formula, space group, case, theory, remark, computed energy gap [eV]
In6AlSb7, R3m, "ε_[1-100] = -1.5%, uniaxial", r2SCAN, -, 0.2
Lu3CAs, Cmcm, -, HSE06, -, 0.0
Tl2VSCl5, I4mm, "(001) biaxial strain, ε∥ = +3%, ε⊥ = 0", HSE12, -, 2.5
SnGeSeTe, Pm, -1.5% isotropic strain within the (001) plane, LDA, doubtful: the gap is so narrow that the bands may be crossed or inverted, 0.1